Simulation summary

Pa3Pd2Si4 in C2/m by r²SCAN → interband ε2 (0.5 eV) 70, interband ε2 (0.75 eV) 39, interband ε2 (1 eV) 34, interband ε2 (1.25 eV) 28, interband ε2 (1.5 eV) 25, interband ε2 (2 eV) 22
ScZn2In in Cmcm by r²SCAN → interband ε2 (0.5 eV) 47, interband ε2 (0.75 eV) 44, interband ε2 (1 eV) 34, interband ε2 (1.25 eV) 32, interband ε2 (1.5 eV) 28, interband ε2 (2 eV) 22
Sr2LaPtO6 in Fm-3m by r²SCAN → interband ε2 (3 eV) 0.09, interband ε2 (5 eV) 7.0
Sr2Sc2Bi2S in I4/mmm by r2SCAN+rVV10 → interband ε2 (0.5 eV) 25, interband ε2 (0.75 eV) 10, interband ε2 (1 eV) 6.5, interband ε2 (1.25 eV) 4.0, interband ε2 (1.5 eV) 4.4, interband ε2 (2 eV) 9.2
YSc2Pt2In3 in Amm2 by r²SCAN → interband ε2 (0.5 eV) 47, interband ε2 (0.75 eV) 33, interband ε2 (1 eV) 46, interband ε2 (1.25 eV) 40, interband ε2 (1.5 eV) 29, interband ε2 (2 eV) 19
Pd5GaP in P4/mmm by r²SCAN → interband ε2 (3 eV) 11, interband ε2 (5 eV) 5.5
TaPd3Zn2 in P4/mmm by r²SCAN → interband ε2 (0.5 eV) 50, interband ε2 (0.75 eV) 48, interband ε2 (1 eV) 38, interband ε2 (1.25 eV) 29, interband ε2 (1.5 eV) 23, interband ε2 (2 eV) 17
NbTcSi in P-62m by r²SCAN → interband ε2 (3 eV) 29, interband ε2 (5 eV) 11
Ag4ZnGa in Pmm2 by r²SCAN → interband ε2 (3 eV) 8.5, interband ε2 (5 eV) 3.5
La2NiPt4Ga3 in P-4m2 by r²SCAN → interband ε2 (0.5 eV) 97, interband ε2 (0.75 eV) 52, interband ε2 (1 eV) 40, interband ε2 (1.25 eV) 32, interband ε2 (1.5 eV) 28, interband ε2 (2 eV) 15
Ca5PdZn4 in P4/mmm by r²SCAN → interband ε2 (3 eV) 6.1, interband ε2 (5 eV) 4.0
ScMg8 in I4/mmm by r²SCAN → interband ε2 (0.5 eV) 122, interband ε2 (0.75 eV) 114, interband ε2 (1 eV) 55, interband ε2 (1.25 eV) 36, interband ε2 (1.5 eV) 31, interband ε2 (2 eV) 18
Sc2GaBi in Cmcm by r²SCAN → interband ε2 (3 eV) 12, interband ε2 (5 eV) 9.1
Ni3RuSi2 in Pmc2_1 by r²SCAN → interband ε2 (3 eV) 15, interband ε2 (5 eV) 8.4
MgHfB4 in P6/mmm by r²SCAN → interband ε2 (3 eV) 8.1, interband ε2 (5 eV) 7.2
VMnRuPt in Pmmm by r²SCAN → interband ε2 (3 eV) 24, interband ε2 (5 eV) 8.0
Y3Ir2Au in P4/mmm by r²SCAN → interband ε2 (3 eV) 9.1, interband ε2 (5 eV) 10
IrZn3 in Pmmn by r²SCAN → interband ε2 (0.5 eV) 28, interband ε2 (0.75 eV) 41, interband ε2 (1 eV) 34, interband ε2 (1.25 eV) 30, interband ε2 (1.5 eV) 21, interband ε2 (2 eV) 23
CaPdGaGe2 in I4mm by r²SCAN → interband ε2 (0.5 eV) 147, interband ε2 (0.75 eV) 93, interband ε2 (1 eV) 57, interband ε2 (1.25 eV) 30, interband ε2 (1.5 eV) 18, interband ε2 (2 eV) 9.1
B2 PdAl in Pm-3m by r²SCAN → interband ε2 (0.5 eV) 1.9, interband ε2 (0.75 eV) 0.57, interband ε2 (1 eV) 0.32, interband ε2 (1.25 eV) 0.22, interband ε2 (1.5 eV) 0.18, interband ε2 (2 eV) 0.43
CaRhGa in Pnma by r²SCAN → interband ε2 (0.5 eV) 59, interband ε2 (0.75 eV) 40, interband ε2 (1 eV) 29, interband ε2 (1.25 eV) 24, interband ε2 (1.5 eV) 22, interband ε2 (2 eV) 18
BiMoS in C2/m by r2SCAN+rVV10 → interband ε2 (3 eV) 18, interband ε2 (5 eV) 11
AuIn2Te4 in P3m1 by r2SCAN+rVV10 → interband ε2 (0.5 eV) 12, interband ε2 (0.75 eV) 11, interband ε2 (1 eV) 9.8, interband ε2 (1.25 eV) 12, interband ε2 (1.5 eV) 11, interband ε2 (2 eV) 8.8
La2Pt2In in Cmmm by r²SCAN → interband ε2 (3 eV) 14, interband ε2 (5 eV) 7.4
Sr3MgZn2 in P4/mmm by r²SCAN → interband ε2 (3 eV) 4.8, interband ε2 (5 eV) 3.3
Cs3Tl2I2Br5 in I4/mmm by r2SCAN+rVV10 → interband ε2 (3 eV) 1.5, interband ε2 (5 eV) 1.0
ScMgSn in P63/mmc by r²SCAN → interband ε2 (0.5 eV) 44, interband ε2 (0.75 eV) 38, interband ε2 (1 eV) 27, interband ε2 (1.25 eV) 27, interband ε2 (1.5 eV) 23, interband ε2 (2 eV) 14
Ni3RhSe4 in P-43m by r²SCAN → interband ε2 (3 eV) 5.4, interband ε2 (5 eV) 6.2
MgHfAu2 in P4/mmm by r²SCAN → interband ε2 (0.5 eV) 40, interband ε2 (0.75 eV) 32, interband ε2 (1 eV) 30, interband ε2 (1.25 eV) 28, interband ε2 (1.5 eV) 14, interband ε2 (2 eV) 10
Ba3Mg3Ag8 in Immm by r²SCAN → interband ε2 (0.5 eV) 79, interband ε2 (0.75 eV) 59, interband ε2 (1 eV) 37, interband ε2 (1.25 eV) 26, interband ε2 (1.5 eV) 19, interband ε2 (2 eV) 12
Dy2PtAl6Si4 in R-3m by r²SCAN → interband ε2 (3 eV) 17, interband ε2 (5 eV) 12
YPdP in P6_3/mmc by r²SCAN → interband ε2 (3 eV) 9.5, interband ε2 (5 eV) 8.3